Calculated properties

r2SCAN run on monoclinic HgK2Br4 (C2/m, monoclinic) finished: maximum zone-centre vibrational frequency of the computational cell = 185.9 cm^-1
PBEsol run on triclinic Sn2Ge2Te5Se3 (P1, triclinic) finished: maximum zone-centre vibrational frequency of the computational cell = 270.5 cm^-1, mixing energy relative to SnGeSe4 and SnGeTe4 in the P-42c structure = 4.570 meV atom⁻¹
PBEsol run on RbGaGeBr5Cl (P1) finished: maximum zone-centre vibrational frequency of the computational cell = 245.2 cm^-1
PBEsol run on Al2Ga2N3P (Cm) finished: maximum zone-centre vibrational frequency of the computational cell = 620.2 cm^-1, mixing energy relative to Ga4N3P and Al4N3P in the Cm structure = -30.40 meV atom⁻¹